Calculated properties

[MACE-MPA-0 (machine-learned potential)] V3Re4Si [Pmmm, orthorhombic]: V/N = 13.8 Å^3/atom
[rSCAN] AlB4NAs4 [R3m, rhombohedral], under 5 GPa: theoretical energy band gap = 0.00 eV
[DFT-r2SCAN] LaMn2GeSi [I4mm, tetragonal], (100)-layered antiferromagnetic order: D(E) averaged from about 0.4 eV below to about 0.4 eV above E_F = 0.482 states/eV per atom, largest atomic spin magnetic moment = 3.269 μ_B
[DFT-PBEsol] NbFe2Ni5 [I4/mmm], on the lattice of CrFe2Ni5: K_0 = 281 GPa
[DFT-PBEsol] Ba2UP2O10 [C2/m, monoclinic]: direction-averaged hole mass m_h (harmonic mean) = 2.947 m₀
[HSE06+D3(BJ)] C6H5I2N [P2_12_12_1, orthorhombic], under biaxial strain of +2% in the (010) plane, other dimensions fixed: average electron effective mass = 1.79 m₀
[DFT-PBEsol] Ta2W3Ru4 [P-3m1, trigonal]: mass per unit volume = 15.90 g/cm^3, average distance from each atom to its closest neighbor = 2.606 Å, unit cell dimension a = 4.413 Å, c-axis lattice parameter = 8.160 Å, mean bond length between the Ru site and its 8 nearest neighbours = 2.734 Å
[HSE12s] SrSn2Sb2 [R-3m, rhombohedral]: theoretical energy band gap = 0.00 eV
[PET-OMAD-S (machine-learned potential)] AuSi4Sb2 [C2/m, monoclinic], ε_biax = +2% in the (001) plane: V/N = 21.4 Å^3/atom
[DFT-r2SCAN] Ga8Pb [I4/mmm, tetragonal] (remark: doubtful): D(E) averaged from about 0.2 eV below to about 0.2 eV above E_F = 0.393 states/eV per atom
[DFT (LDA)] Zr3SnN [Cmcm, orthorhombic]: D(E) averaged from about 0.2 eV below to about 0.2 eV above E_F = 0.471 states/eV per atom
[mBEEF] YPt2B2C [I4/mmm, tetragonal], +2% uniaxial deformation along [001], cell otherwise fixed: D(E) averaged from about 0.2 eV below to about 0.2 eV above E_F = 0.340 states/eV per atom
[DFT-r2SCAN] TiTa2Nb4 [C2/m]: D(E) averaged from about 0.2 eV below to about 0.2 eV above E_F = 1.357 states/eV per atom
[SevenNet-0 (machine-learned potential)] Sn4S3Te [Amm2, orthorhombic], ε_biax = -0.8% in the (100) plane: V/N = 27.7 Å^3/atom
[DFT-r2SCAN] Ni4Pd3In3 [P2/m, monoclinic]: mass per unit volume = 9.422 g/cm^3, average distance from each atom to its closest neighbor = 2.561 Å, unit cell dimension a = 5.218 Å, b = 3.798 Å, c-axis lattice parameter = 8.097 Å, conventional-cell β = 99.30 °
[MACE-MPA-0+D3(BJ) (machine-learned potential)] CaAl2SnO6 [P-3m1, trigonal]: V/N = 11.5 Å^3/atom
[MACE-MPA-0 (machine-learned potential)] In3Al2BSb6 [P3m1]: K_0 = 48 GPa
[DFT-PBEsol] KNaSr2Cl6 [R3, rhombohedral], +1.5% uniaxial deformation along [11-20]: theoretical lowest direct band-gap energy E_dir = 5.248 eV
[MACE-MPA-0 (machine-learned potential)] Ca2CPNIBr [Pm, monoclinic]: enthalpy of formation = -1.13 eV atom⁻¹
[DFT-r2SCAN] LiAs3O8 [C2/m, monoclinic], under biaxial strain of +3% in the (001) plane, other dimensions fixed: average electron effective mass = 0.52 m₀
[HSE06+BSE] Pb2HfTiO6 [P4/mmm], P4/mmm order with 67% unlike pairs: refractive index at λ = 589 nm from the Bethe–Salpeter equation = 2.752
[PET-OMat-S (machine-learned potential)] GaAlAsSb [Pmc2_1, orthorhombic]: Hill-averaged shear modulus G_H = 31.95 GPa, VRH-averaged elastic modulus E = 79.93 GPa, ν_VRH = 0.251, empirical-model Hv = 4.825 GPa, polycrystalline longitudinal sound velocity = 4.599 km s⁻¹, shear sound speed (polycrystalline) = 2.653 km s⁻¹
[DFT-r2SCAN] Ta2VFe3 [R-3m, rhombohedral] (remark: doubtful): D(E) averaged from about 0.2 eV below to about 0.2 eV above E_F = 0.731 states/eV per atom, electron spin polarization in an energy window around E_F = 19.62 %, Hill-averaged shear modulus G_H = 103.2 GPa, VRH-averaged elastic modulus E = 261.6 GPa, C11 = 338.0 GPa, C12 = 118.0 GPa
[PET-MAD-S 1.6 (machine-learned potential)] V2PdAgS4 [P312]: lowest optical phonon frequency at Γ (imaginary shown as negative) = 34.62 cm⁻¹
[DFT-PBEsol] CdAl4Sb4Se [R3m, rhombohedral]: average electron effective mass = 0.10 m₀
[rev-vdW-DF2] TaW3SSe7 [Cm, monoclinic]: V/N = 20.6 Å^3/atom
[DFT (LDA)] SnGePb4 [P3m1]: enthalpy of formation = 0.22 eV atom⁻¹
[PBEsol+DMFT] YZrFe2CGe2 [Cm, monoclinic]: largest long-lived d-shell local moment in the paramagnetic state = 0.211 μ_B, largest unscreened (instantaneous) d-shell local moment = 1.742 μ_B, quasiparticle mass enhancement = 1.228
[vdW-DF-C09] TaPtS4 [P2/m, monoclinic]: D(E) averaged from about 0.2 eV below to about 0.2 eV above E_F = 0.532 states/eV per atom
[DFT (LDA)] WTa3Te8 [P-6m2, hexagonal]: D(E) averaged from about 0.4 eV below to about 0.4 eV above E_F = 0.599 states/eV per atom
[DFT (LDA)] TiMnSb [P4/nmm, tetragonal] (remark: doubtful: it includes the strain energy of another functional's geometry): enthalpy of formation = -0.31 eV atom⁻¹
[HSEsol] Ga4AlBP4Sb2 [Cm, monoclinic], with the lattice vectors of Ga4AlBAs4Sb2: average electron effective mass = 0.11 m₀